clean TiN(100), reaction H2 → H* + H* (with one H going to the surface's N), 1.16 nm² slab cell, gas phase at 10 Pa
functional: transition-state theory on r2SCAN+rVV10
remark: this method missed its lab check on barriers; the product can fall back, so it assumes a further step that takes 1 s; with estimated vibrations
log10(r_net / s⁻¹) per site at 150 °C, competing reactions neglected: -17.5
log10(r_net / s⁻¹) per site at 250 °C, competing reactions neglected: -16.1
log10(r_net / s⁻¹) per site at 350 °C, competing reactions neglected: -15.2
log10(r_net / s⁻¹) per site at 450 °C, competing reactions neglected: -14.5

a-HfO2 with a surface OH coverage of 6.7 per nm², reaction Hf(NMe2)4 → HfC8H24N4(H)* (in which the surface's O-H bond parts, with what it took from the surface in brackets; Hf(NMe2)4 = tetrakis(dimethylamido)hafnium) at a full inhibitor layer of butylphosphonic acid (bound by BuPO3H2 + OH* → PC4H10O3* + H2O; 3.3 per nm²), less one molecule per cell,, 1.19 nm² slab cell, gas phase at 10 Pa
functional: transition-state theory on ωB97M-V//r2SCAN+rVV10
remark: not checked against measurements; from a constrained structure, not a true saddle; one patch of a glass that a learned potential made; the product can fall back, so it assumes a further step that takes 1 s; with estimated vibrations
log10(r_net / s⁻¹) per site at 150 °C, competing reactions neglected: 0.4
log10(r_net / s⁻¹) per site at 250 °C, competing reactions neglected: -3.6
log10(r_net / s⁻¹) per site at 350 °C, competing reactions neglected: -6.4

methylated amorphous SiO2 (a model of SiOCH), with 2.8 Si-CH3 and 1.4 OH per nm², reaction O-H* + Ru(acac)2(CO)2 → O-Ru(acac)(CO)2* + Hacac (Ru(acac)2(CO)2 = bis(acetylacetonato)dicarbonylruthenium), 1.45 nm² cell, gas at 10 Pa
functional: transition-state theory on optB88-vdW//r2SCAN+rVV10
remark: r2SCAN+rVV10 missed its lab check on sticking probabilities; one patch of a glass that a learned potential made; the product can fall back, so it assumes a further step that takes 1 s; the slab may have a lower form
log10(r_net / s⁻¹) per site at 150 °C, competing reactions neglected: -6.2
log10(r_net / s⁻¹) per site at 250 °C, competing reactions neglected: -6.7
log10(r_net / s⁻¹) per site at 350 °C, competing reactions neglected: -5.4
log10(r_net / s⁻¹) per site at 450 °C, competing reactions neglected: -4.4

a-TiO2 with a surface OH coverage of 4.1 per nm², reaction O-H* + Ru(EtCp)2 → O-Ru(EtCp)* + EtCpH (Ru(EtCp)2 = bis(ethylcyclopentadienyl)ruthenium) at a full inhibitor layer of pyridine (bound by pyridine + H* → C5H6N*; 1.4 per nm²), 1.46 nm² slab cell, gas phase at 10 Pa
functional: transition-state theory on HSE06-D3(BJ)//r2SCAN+rVV10
remark: not checked against measurements; one patch of a glass that a learned potential made; the reference layer relaxed to a lower form; with estimated vibrations
log10(r_net / s⁻¹) per site at 150 °C, competing reactions neglected: -20.7
log10(r_net / s⁻¹) per site at 250 °C, competing reactions neglected: -17.1
log10(r_net / s⁻¹) per site at 350 °C, competing reactions neglected: -14.6